| crystal | case | method | remark | result |
|---|---|---|---|---|
| TiN(111), with a full layer of O in the places of the next N, and H on one O in three | bis(ethylbenzene)molybdenum adsorbed, 1.62 nm² cell, gas at 10 Pa | transition-state theory on optB88-vdW//r²SCAN+rVV10 | not checked against measurements | lg θeq for molecular adsorption at 250 °C, with no reactions considered -1.1 |
| disordered RuO2 layer on Ru(0001), with 3.8 OH per nm² (a model of ruthenium's native oxide) | 3-hexyne adsorbed, 1.57 nm² cell, gas at 10 Pa | transition-state theory on r²SCAN+rVV10 | not checked against measurements; one patch of a glass that a learned potential made | lg θeq for molecular adsorption at 250 °C, with no reactions considered -2.0 |
| Cu(111) (clean surface) | bis(ethylcyclopentadienyl)ruthenium adsorbed on a full inhibitor layer of (dimethylamino)dimethyl(octyl)silane (bound by SiMe2(nOct)(NMe2) → SiC12H28N* + ½ H2; 1.3 per nm²), less one molecule per cell,, 1.48 nm² slab cell, gas phase at 10 Pa | transition-state theory on r²SCAN+rVV10 | not checked against measurements; with estimated vibrations | lg θeq for molecular adsorption at 250 °C, with no reactions considered -2.0 |
| a-SiO2 (4.1 OH/nm²) | dicobalt hexacarbonyl tert-butylacetylene adsorbed on a full inhibitor layer of (dimethylamino)trimethylsilane (bound by SiMe3(NMe2) + H* → SiC3H9* + C2H7N; 2.8 per nm²), 1.45 nm² slab cell, gas phase at 10 Pa | transition-state theory on rev-vdW-DF2//r²SCAN+rVV10 | not checked against measurements; one patch of a glass that a learned potential made; the slab has a lower form; with estimated vibrations | lg θeq for molecular adsorption at 250 °C, with no reactions considered -10.7 |
| Ru(0001) (clean surface) | bis(ethylcyclopentadienyl)ruthenium adsorbed on a full inhibitor layer of imidazole (bound by imidazole → C3H3N2* + ½ H2; 4.4 per nm²), 1.57 nm² slab cell, gas phase at 10 Pa | transition-state theory on optB88-vdW//r²SCAN+rVV10 | not checked against measurements; with estimated vibrations | lg θeq for molecular adsorption at 250 °C, with no reactions considered -6.0 |
| bare cubic TaN(100), distorted | dicarbonyl(cyclopentadienyl)(ethyl)ruthenium adsorbed, 1.54 nm² slab cell, gas phase at 10 Pa | transition-state theory on rev-vdW-DF2//r²SCAN+rVV10 | not checked against measurements; a structure isn't fully relaxed; its electronic state is in doubt; the ideal slab's distortion is peculiar to this cell | lg θeq for molecular adsorption at 250 °C, with no reactions considered 0.0 |
| W(110) (clean surface) | HfCl4 adsorbed on a full inhibitor layer of pinacolborane (bound by HBpin → BC6H12O2* + ½ H2; 2.7 per nm²), less one molecule per cell,, 1.48 nm² slab cell, gas phase at 10 Pa | transition-state theory on optB88-vdW//r²SCAN+rVV10 | not checked against measurements; the inhibitors move aside, over an unknown barrier; with estimated vibrations | lg θeq for molecular adsorption at 250 °C, with no reactions considered 0.0 |
| a-Al2O3 (7.2 OH/nm²) | MoCl5 adsorbed on a full inhibitor layer of pinacolborane (bound by HBpin + H* → BC6H12O2* + H2; 2.7 per nm²), less one molecule per cell,, 1.11 nm² slab cell, gas phase at 10 Pa | transition-state theory on r²SCAN+rVV10 | not checked against measurements; one patch of a glass that a learned potential made; the slab has a lower form; with estimated vibrations | lg θeq for molecular adsorption at 400 °C, with no reactions considered -4.8 |
| amorphous MoO3 with 4.1 OH/nm² (model of the native oxide on Mo) | bis(ethylcyclopentadienyl)ruthenium adsorbed on a full inhibitor layer of (dimethylamino)trimethylsilane (bound by SiMe3(NMe2) + H* → SiC3H9* + C2H7N; 2.7 per nm²), less one molecule per cell,, 1.46 nm² slab cell, gas phase at 10 Pa | transition-state theory on r²SCAN+rVV10 | not checked against measurements; one patch of a glass that a learned potential made; with estimated vibrations | lg θeq for molecular adsorption at 250 °C, with no reactions considered -4.4 |
| bare W-terminated (0001) surface of WC | MoCl5 adsorbed on a full inhibitor layer of (dimethylamino)trimethylsilane (bound by SiMe3(NMe2) → SiC4H12N* + CH3*; 1.1 per nm²), 0.88 nm² slab cell, gas phase at 10 Pa | transition-state theory on r²SCAN+rVV10 | not checked against measurements; with estimated vibrations | lg θeq for molecular adsorption at 400 °C, with no reactions considered 0.0 |
| Si(100)-(2×1), with one H on each dimer atom, carrying the product of Si-H* + MoO2Cl2 → Si-MoO2Cl* + HCl (with one of its O inserted into a bond of the surface) | H2 adsorbed, 1.18 nm² cell, gas at 10 Pa | transition-state theory on rev-vdW-DF2//r²SCAN+rVV10 | not checked against measurements; a structure isn't fully relaxed; the precursor's own reaction is doubtful | lg θeq for molecular adsorption at 250 °C, with no reactions considered -9.6 |
| amorphous Ta2O5 with 4.7 OH per nm², carrying the product of O-H* + MoCp2H2 → O-MoH(C5H5)2* + H2 | H2 adsorbed, 1.27 nm² cell, gas at 10 Pa | transition-state theory on r²SCAN+rVV10 | not checked against measurements; one patch of a glass that a learned potential made; the precursor's own reaction is doubtful; the slab has a lower form | lg θeq for molecular adsorption at 250 °C, with no reactions considered -7.8 |